Calculated properties

| Formula | Symmetry | Functional | Remark | Energy of formation [eV/atom] |
|---|---|---|---|---|
| tetragonal FeNi$_{4}$Zn$_{2}$Sn | P4/mmm | DFT (PBEsol) | not the ground state | -0.14 |